## Rb3K3Ag2O2 [P4mm]
PBE0 results
remark: doubtful: it includes the strain energy of another functional's geometry
energy difference ΔE with respect to the P4̄m2 ordered configuration: -0.607 meV atom⁻¹

## ordered Hf₀.₂₅Zr₀.₇₅O₂ [#15]
GGA-PBEsol results
energy difference ΔE with respect to the P4̄m2 ordered configuration: -0.168 meV atom⁻¹

## PbSiGe₂ [#115], P222 atomic arrangement
optB88-vdW results
remark: doubtful: it includes the strain energy of another functional's geometry
energy difference ΔE with respect to the P4̄m2 ordered configuration: -0.089 meV atom⁻¹

## ordered AlP₀.₅Sb₀.₅ [#46]
DFT-LDA results
remark: doubtful: it includes the strain energy of another functional's geometry
energy difference ΔE with respect to the P4̄m2 ordered configuration: 7.359 meV atom⁻¹

## ordered In₀.₅Ga₀.₅Sb [#216]
DFT-LDA results
energy difference ΔE with respect to the P4̄m2 ordered configuration: 6.573 meV atom⁻¹

## ordered Ga₀.₅Al₀.₅P [#46]
PET-OMAD-S (machine-learned potential) results
energy difference ΔE with respect to the P4̄m2 ordered configuration: -0.572 meV atom⁻¹

## Cs₂Pb₂Cl₃Br₃ [#47]
r2SCAN+rVV10+SOC results
remark: doubtful: it includes the strain energy of another functional's geometry
energy difference ΔE with respect to the P4̄m2 ordered configuration: -6.570 meV atom⁻¹

## Ga₂PN [#115], P222 atomic arrangement
MACE-MPA-0 (machine-learned potential) results
energy difference ΔE with respect to the P4̄m2 ordered configuration: 0.001 meV atom⁻¹

## ordered Al₀.₅Ga₀.₅As [#46]
MACE-MPA-0 (machine-learned potential) results
energy difference ΔE with respect to the P4̄m2 ordered configuration: 0.383 meV atom⁻¹

## ordered AlP₀.₅As₀.₅ [#216]
GGA-PBE results
remark: doubtful: it includes the strain energy of another functional's geometry
energy difference ΔE with respect to the P4̄m2 ordered configuration: 1.775 meV atom⁻¹

## TiSi₃O₈ [#122], I4̄ atomic arrangement
r²SCAN results
energy difference ΔE with respect to the P4̄m2 ordered configuration: -15.06 meV atom⁻¹

## ordered Cd₀.₅Zn₀.₅S [#216]
DFT-LDA results
energy difference ΔE with respect to the P4̄m2 ordered configuration: 13.93 meV atom⁻¹

## HgCdTe2 [Ima2]
GGA-PBE results
energy difference ΔE with respect to the P4̄m2 ordered configuration: -0.386 meV atom⁻¹

## ordered In₀.₅Al₀.₅Sb [#160]
PET-MAD-S 1.6 (machine-learned potential) results
energy difference ΔE with respect to the P4̄m2 ordered configuration: 4.062 meV atom⁻¹

## ordered InP₀.₂₅As₀.₇₅ [#24]
GFN1-xTB (tight binding) results
energy difference ΔE with respect to the P4̄m2 ordered configuration: -2.170 meV atom⁻¹